DFT results

Compound & System & Theory & min. d(Ti–P), adsorbate Ti to surface P [Å] & min. d(O–In), adsorbate O to surface In [Å] & Largest adsorption-induced change in Ti-O bond length [Å] & Largest adsorption-induced change in C-O bond length [Å] \\
\hline
Ti(OiPr)4 adsorbed on bare InP(110) & coverage 0.51 per nm², intact & r²SCAN+rVV10 & 2.93 & 2.28 & 0.105 & 0.047 \\